Computed values

Task: estimate the MACE-MPA-0 (machine-learned potential) result for CdIn2SiN4 (space group I-42m) (at 5 GPa) (remark: without LO-TO splitting).
Answer: ω$_{max}$(Γ) 754 cm-1

Q: What does DFT (LDA) give for orthorhombic BiNO$_{2}$F$_{6}$ (space group Cmmm, no. 65) (at a pressure of 6 GPa)?
A: The calculated VBM–CBM gap is 2.87 eV.

Task: estimate the DFT-PBEsol result for RbLi2BN2 (space group I4/mmm).
Answer: harmonic mean of the directional hole effective masses 1.282 m₀, Hill shear modulus 30.48 GPa, modulus of elasticity (Hill average) 77.62 GPa, elastic stiffness constant C$_{11}$ 85.74 GPa and elastic stiffness constant C$_{12}$ 59.17 GPa

Task: estimate the rigid-ion Morse (force field) result for rock salt ZnO (+3.6% [110]/[001] shear strain).
Answer: energy relative to the unstrained structure 4.526 meV/atom and shearing stress 4.451 GPa